{"compound": "bare, unpassivated (001) surface of the C54 polymorph of TiSi2", "system": "surface Ti atom (bonded to 8 Si, and to N of the adsorbate; 0.2 Å above the adsorbate-free surface's top heavy atom; one of 2 alike) beside intact adsorbed SiH2(NEt2)2, coverage 0.64 per nm²", "method": "PBEsol ΔSCF on r2SCAN+rVV10 geometries", "remark": "its lab check passed, but had no case like this; the thin slab distorts; the surface is metastable, as it has a lower form; partly dissociated, with a bond stretched by over 18%", "core-level Ti 2p3/2 binding-energy shift (relative to the substrate's own line) [eV]": 0.72}
{"compound": "TiN(111), with a full layer of O in the places of the next N", "system": "surface Ti atom (bonded to 6 N; 3.4 Å below the surface's top heavy atom; one of 12 alike)", "method": "RPBE ΔSCF on r2SCAN+rVV10 geometries", "remark": "its lab check passed, but had no case like this; an idealized termination", "core-level Ti 2p3/2 binding-energy shift (relative to the substrate's own line) [eV]": -0.07}